First-principles data

| Compound | Symmetry | Method | Average plasma frequency [eV] |
|---|---|---|---|
| tetragonal Ir3Si | I4/mcm | r²SCAN, from the Fermi surface | 2.56 |
| CsCl-type HoRh | - | r²SCAN, from the Fermi surface | 4.60 |